First-principles data

We ran transition-state theory on r2SCAN+rVV10 on the reaction O-H* + ReF6 → O-ReF5* + HF (first ligand exchange) on α-cristobalite SiO2(101) terminated by 4.9 non-geminal single silanol groups per nm² (surface supercell of 1.63 nm²) (remark: this method missed its lab check on barriers) and found that its lg(k/s⁻¹), adsorbed state → TS, at 300 °C is 6.4 and its lg(k/s⁻¹), adsorbed state → TS, at 400 °C is 7.0.